{"formula": "low-density amorphous structure of InGaZnO4 at 5.24 grams per cubic centimetre", "case": "Zn atom (with a share of the trapped electrons; neighbours O at 1.94 and 2.07 Å; nearest metal Ga at 2.51 Å; 1.57 Å from the defect) at an O vacancy (charge 0; the missing O was bonded to 1 In, 1 Ga and 1 Zn; nearest metals Zn at 1.6 Å, Ga at 1.8 Å, In at 2.5 Å, Zn at 2.6 Å and In at 3.1 Å)", "xc": "LAK on r2SCAN geometries", "remark": "such values missed their lab check; a learned potential made the glass", "⁶⁷Zn NMR quadrupolar coupling parameter C_Q [MHz]": 34.4, "electric-field-gradient (EFG) asymmetry η": 0.82}